DFT results

isolated Mn adatom on Ru(0001) under 3% biaxial tensile strain
functional: r²SCAN+rVV10
remark: the program warned about an electronic state
adatom–Ru bond length (shortest) at the most stable site: 2.53 Å
zad − z_top(clean) at the lowest-energy site: 1.88 Å
Bader charge at the most stable site: 0.56 e
magnitude of the Hirshfeld atomic spin population N↑ − N↓ of the adatom at the minimum-energy site: 4.39 μB

lone copper adatom on a pseudomorphic Ru monolayer film on W(110)
functional: GGA-PBEsol
remark: the clean slab's structure differs between functionals; the added element's arrangement is assumed
d_min(adatom–Ru) at the saddle point of the lowest-energy hopping path: 2.43 Å
zTS − z_top(clean) for the lowest-barrier hop: 1.92 Å
Bader charge at the transition state for the most favourable hop: -0.02 e
absolute Hirshfeld spin moment of the adatom at the saddle point of the easiest hop: 0.00 μB